First-principles data

| Compound | Symmetry | Functional | Result |
|---|---|---|---|
| triclinic SnGa₂SiS₆ | #1 | r²SCAN+rVV10 | lowest zone-centre optical mode frequency 70 cm-1; ω_max(Γ) with LO–TO splitting 591 cm-1; mean infrared-active phonon frequency 115 cm-1 |
| aphthitalite (tripotassium sodium disulfate) | - | r²SCAN+rVV10 | lowest zone-centre optical mode frequency -51 cm-1; ω_max(Γ) with LO–TO splitting 1286 cm-1 |
| trigonal Zn₄BaLi₄ | #164 | PBEsol | lowest zone-centre optical mode frequency 43 cm-1; maximum phonon frequency ω_max at the Gamma point (no NAC) 378 cm-1; ν(Ba) for oscillation in unison with its own images 58 cm-1 |
| Cs4MgGe3Cl12 | R3m | r²SCAN+rVV10 | lowest zone-centre optical mode frequency 29 cm-1; ω_max(Γ) with LO–TO splitting 307 cm-1; mean infrared-active phonon frequency 38 cm-1 |